We ran r2SCAN on Ca<sub>2</sub>Zn<sub>4</sub>InGa<sub>3</sub> in P-4m2, No. 115 and found that its a is 4.206 Å and its c lattice constant is 11.11 Å.

We ran r2SCAN on V<sub>2</sub>CdCl<sub>6</sub> in C2/m, No. 12 (remark: not the ground state) and found that its conduction-band effective mass is 0.60 mₑ.

We ran HSE12 on the Zn<sub>2</sub>PAt(110) surface in I-42d, No. 122 (4.2 Å film) and found that its calculated smallest direct gap is 3.430 eV.

When the La<sub>3</sub>Pt<sub>2</sub>NiIn<sub>3</sub>(10-10) surface in P-62m, No. 189 (19.7 Å film) is calculated with HISS, the work function φ is 2.8 eV.

We ran PBEsol on Sc<sub>6</sub>Co<sub>3</sub>As<sub>2</sub>P in C2, No. 5 and found that its speed of sound (longitudinal, polycrystalline) is 6.036 km/s, its transverse acoustic velocity v<sub>T</sub> in polycrystalline form is 3.338 km/s and its θ<sub>D</sub> from elastic constants is 434.4 K.

We ran PBEsol on CoAu2AgIn in P3m1 and found that its transverse acoustic velocity v<sub>T</sub> in polycrystalline form is 1.363 km/s and its θ<sub>D</sub> from elastic constants is 175.8 K.

We ran BEEF-vdW on the Y<sub>2</sub>ScZr<sub>3</sub>N<sub>6</sub>(010) surface in C2/m, No. 12 (14.7 Å film) (remark: doubtful: it includes the strain energy of another functional's geometry) and found that its surface energy σ is 2.3 J m⁻².

When the Ir<sub>Si</sub> defect (10-fold site) in Nb<sub>5</sub>Si<sub>3</sub> in Fmmm, No. 69 (1 in 12) is calculated with TM, the near-Fermi-level density of states (DOS, window half-width ≈ 0.4 eV) is 0.464 states/eV per atom.